Computed values

Within HSE06, As replacing S (AsS) (site 2 of 2) in a sheet of ordered MoSSe₀.₅Te₀.₅ (25% As doping) (remark: doubtful) is found to have a work function φ of 5.38 eV.
the C₄MoTa₄ (1 0 0) surface (space group I4/m) (3.5 Å thick) was studied in PBEsol, where its work function φ equals 4.09 eV.
Within PBEsol, the (10-10) surface of V4In2CN (space group P-3m1) (5.2 Å film) is found to have a work function φ of 3.80 eV.
A 2D slab of Hf₂S₈TaZr (space group C2/m) (1L) was studied in rev-vdW-DF2, where its work function φ equals 5.43 eV.
Within SOGGA, the Ga₂LaNi₂Sc (101̄0) surface (space group P3̄m1) (7.4 Å thick) (remark: doubtful: the cells may differ in a second way, such as a distortion that only some of them made, so their differences needn't come from the stated change) is found to have a work function φ of 3.11 eV.
Within PBEsol, the Ag₃Ti₂ (1 1 0) surface (space group P4/nmm) (7.1 Å thick) is found to have a work function φ of 4.44 eV.
The (110) surface of CaPd2Sb (space group Pnma) (7.8 Å film) was studied in LDA, where its work function φ equals 4.21 eV.
Within PBEsol, the GeSiTi (0 1 0) surface (space group Fdd2) (8.6 Å thick) is found to have a work function φ of 3.97 eV.
A slab cut parallel to the (001) plane of YZn₃ (with a thickness of about 10 Å) was studied in TM, where its work function φ equals 3.31 eV.
the Ca₂InPd₄Sn (101̄0) surface (space group P3̄m1) (3.9 Å thick) was studied in AM05, where its work function φ equals 2.90 eV.
Within LDA, the Ni₃PdSc₄ (101̄0) surface (space group R3̄m) (6.5 Å thick) is found to have a work function φ of 2.93 eV.
Within r²SCAN, the GeNiV (0 1 0) surface (space group P2₁/m) (4.0 Å thick) is found to have a work function φ of 4.65 eV.